DFT results

The (1 1 0) facet of chalcopyrite CuInSe₂ (8.3 Å thick layer) was studied in PBE+D3, where its CBM depth below vacuum equals 4.41 eV. Experiment gives CuInSe2 (chalcopyrite, I-42d) an electron affinity of 4.58 eV (300 K).
The (0 1 0) facet of beta-Ag₂Te (P2₁/c, no. 14) (9.1 Å thick layer) was studied in DFT (PBE), where its CBM depth below vacuum equals 4.13 eV.
A slab model of the (100) surface of HfO₂ (thickness t ≈ 7 Å) was studied in optB88-vdW, where its CBM depth below vacuum equals 2.31 eV.
Within PBE+D3, the (0 0 1) facet of KCl (9.4 Å thick layer) is found to have a CBM depth below vacuum of 1.18 eV. Measurements on KCl (Fm-3m) find an electron affinity of 0.38 eV (single crystal, additively coloured crystal with K colloids, 300-450 C, assuming metal work function 2.2 eV, electronic conductivity temperature dependence).
Within HSE06@PBE, Vac_S⁰ (site 1 of 3) in a sheet of Sn₂PtS₃Se₃ (27 atoms per supercell) (remark: doubtful) is found to have a CBM depth below vacuum of 5.14 eV.
A 2D sheet of ordered Si₀.₅Ge₀.₅C was studied in DFT (PBEsol), where its CBM depth below vacuum equals 2.76 eV.
Within DFT (r2SCAN), the (0 1 0) facet of Nb₂Se₃ (P2₁/m, no. 11) (5.2 Å thick layer) is found to have a CBM depth below vacuum of 4.44 eV.
Within PBE0@PBE, the (101̄0) facet of PbCa₂F₆ (P3̄m1, no. 164) (10.3 Å thick layer) is found to have a CBM depth below vacuum of 1.34 eV.
The (1 0 0) facet of Sr₂ZrTiO₆ (I4/m, no. 87) (11.2 Å thick layer) was studied in DFT (PBE), where its CBM depth below vacuum equals 2.78 eV.
The (1 1 0) facet of ordered In₀.₅Al₀.₅N (I4̄2d, no. 122) (5.0 Å thick layer) was studied in DFT (PBEsol), where its CBM depth below vacuum equals 4.45 eV.
The (112̄0) facet of SrGaSiH (P3m1, no. 156) (6.3 Å thick layer) was studied in rSCAN, where its CBM depth below vacuum equals 3.95 eV.
Within DFT (PBE), the (110) surface of ZnTe (F-43m) (4.4 Å film) is found to have a CBM depth below vacuum of 3.09 eV. As measured, ZnTe (cubic, F-43m) has an electron affinity of 3.5 eV.
The (1 1 0) facet of PbSnO₂ (Imma, no. 74) (7.9 Å thick layer) was studied in DFT (PBE), where its CBM depth below vacuum equals 3.16 eV.
Within HSE06@PBE, the (1 1 0) facet of diamond (C) (H-capped slab of thickness 5.0 Å) is found to have a CBM depth below vacuum of 0.92 eV.
Within r2SCAN+rVV10, the (010) surface of InAl3AsBi3 (Cm) (11.1 Å film) is found to have a CBM depth below vacuum of 4.11 eV.
Within AM05, a sheet of GaAlO3 (remark: doubtful) is found to have a CBM depth below vacuum of 6.91 eV.
A 2D sheet of BiSbSeTe₂ (R3m, no. 160) (1 layer thick) was studied in optB86b-vdW (remark: doubtful), where its CBM depth below vacuum equals 4.49 eV.
Within DFT (PBEsol), Se_Ga⁰ (next to 1 Al, 2 S and 1 Se) in a sheet of AlGa₅Se₃S₃ (36 atoms per supercell) (remark: doubtful) is found to have a CBM depth below vacuum of 5.56 eV.
Within DFT (PBE), the (1 0 0) facet of alpha-cristobalite SiO₂ (P4₁2₁2, no. 92) (5.0 Å thick layer) is found to have a CBM depth below vacuum of 2.74 eV. When SiO2 (amorphous) is measured, the electron affinity is 0.9 eV (300 K, approximate).
Within vdW-DF-C09, Vac_Se⁰ (6-fold site) in a sheet of Y₂Se₃ (35 atoms per supercell) is found to have a CBM depth below vacuum of 4.57 eV.
The (112̄0) facet of LaY₂LuO₆ (P3m1, no. 156) (3.7 Å thick layer) was studied in RPBE, where its CBM depth below vacuum equals 0.89 eV.
Within DFT (PBE), the (0 1 0) facet of ordered Hf₀.₅Zr₀.₅Se₂ (P2₁/m, no. 11) (4.0 Å thick layer) is found to have a CBM depth below vacuum of 4.42 eV.
Within DFT (PBE), the (0 1 0) facet of Cu₂GeSe₃ (Cc, no. 9) (17.9 Å thick layer) is found to have a CBM depth below vacuum of 4.71 eV.
The (112̄0) facet of ordered Ga₀.₅Al₀.₅Sb (P3m1, no. 156) (11.0 Å thick layer) was studied in BLYP+D3, where its CBM depth below vacuum equals 3.54 eV.